Calculated properties

| crystal | symmetry | system | functional | lowest optical phonon at the zone centre (negative if imaginary) [cm⁻¹] |
|---|---|---|---|---|
| CdHg4STe4 | No. 44 | on the lattice of MgHg4STe4 | PET-MAD-S 1.6 (machine-learned potential) | 16.50 |